{"compound": "YAgZrS4", "space_group": "Imma", "method": "PBEsol", "onset of strong absorption (10 per μm) [eV]": 2.004, "reflectance at 589 nm [%]": 39.41, "refractive index at 589 nm": 4.218, "extinction coefficient at 589 nm": 0.789, "refractive index at 193 nm": 2.035, "extinction coefficient at 193 nm": 1.781}
{"compound": "AgScO2", "space_group": "C2/m, monoclinic", "method": "BEEF-vdW", "onset of strong absorption (10 per μm) [eV]": 3.129, "reflectance at 589 nm [%]": 19.86, "refractive index at 589 nm": 2.608, "extinction coefficient at 589 nm": 0.000, "refractive index at 193 nm": 1.699, "extinction coefficient at 193 nm": 1.082}